r²SCAN+rVV10 run on lone Bi ad-atom on Pt(100) (remark: this method missed its lab check on metal adatoms) finished: adsorption energy from the free atom (negative if bound) = -5.525 eV
DFT (PBEsol) run on lone S ad-atom on Ag(111) (remark: not checked against measurements) finished: adsorption energy from the free atom (negative if bound) = -4.021 eV